Simulation summary

Formula & Case & Theory & Remark & Result \\
\hline
hydroxylated monoclinic HfO₂(1̄11) with 2.3 terminal OH, 2.3 bridging OH and 2.3 H₂O per nm² & reaction O-H* + Sn(NMe2)4 → O-Sn(NMe2)3* + HNMe2 (first ligand exchange), in-plane supercell area 1.31 nm² & RPBE//r²SCAN+rVV10 & not checked against measurements & E_ads before reaction (negative = bound) 0.91 eV; E_rxn (separated products vs. separated reactants) 0.71 eV; ΔE_rxn from the separated reactants to the separated products, at the most favourable site found 0.64 eV; energy of reaction from isolated reactants to adsorbed products, before any product desorbs 0.92 eV; energy needed to release the adsorbed product into the gas phase -0.21 eV \\
reaction Si2Cl6* → 2 SiCl3* on Ni/Si-terminated NiSi(111) precovered with 0.6 iPr-dad per nm² & 1.54 nm² cell, iPr-dad: 1,4-diisopropyl-1,4-diazabutadiene & optB88-vdW//rev-vdW-DF2 & the same calculation in rev-vdW-DF2 missed its lab check on clean surfaces' barriers; only an estimate, as no saddle converged & barrier height from the adsorbed reactant to the transition state 0.43 eV; ETS − E(gas-phase reactant) -0.45 eV \\